rev-vdW-DF2 predicts that the reaction AlFI3* → AlFI2* + I* on Al/Rh-terminated RhAl(110) (remark: the barrier may be too low, as DFT didn't follow the whole path) has a stretched Al-I bond length in the TS geometry (bond breaking) of 3.99 Å, a transition-state imaginary-mode wavenumber with immobile slab atoms, sign dropped of 7 cm⁻¹, a q_Bader(ads) at the TS of -0.38 e and a change in forward activation energy on including zero-point energy of -0.01 eV.
harmonic transition-state theory on r²SCAN+rVV10//rev-vdW-DF2 gives Ir(CH2CHCHCH2)* → Ir(CH2CHCCH2)* + H* on Ir(211) (remark: the same calculation in rev-vdW-DF2 missed its lab check on barriers) a log₁₀ of the forward rate constant kf (s⁻¹) at 200 °C of 6.2, a log₁₀ of the forward rate constant kf (s⁻¹) at 300 °C of 7.3, a log₁₀ of the forward rate constant kf (s⁻¹) at 400 °C of 8.1 and a log10 of the reverse reaction rate per site in s⁻¹ at unit coverages and 300 °C of 6.9.